Computed values

Crystal	Space group	Method	ρ (I ∥ a) at 300 K [micro-ohm cm]	Electrical resistivity along the c axis at 300 K [micro-ohm cm]
ScCuGe	P-62m	r2SCAN meta-GGA	62	22